Simulation summary

PbHgSe2 (space group Pnma)
functional: LDA
remark: doubtful: it includes the strain energy of another functional's geometry
formation enthalpy: -0.28 eV atom⁻¹

HfTiCo2B6 (space group C2/m, monoclinic)
functional: HSE
remark: doubtful: it includes the strain energy of another functional's geometry
formation enthalpy: -0.63 eV atom⁻¹

Sc2CI2 (space group P-3m1, trigonal)
functional: r2SCAN+D3(BJ)
formation enthalpy: -1.28 eV atom⁻¹

PdPtNi2Si4 (space group P1, triclinic), P1 order with 33% unlike pairs
functional: GGA-PBEsol
formation enthalpy: -0.63 eV atom⁻¹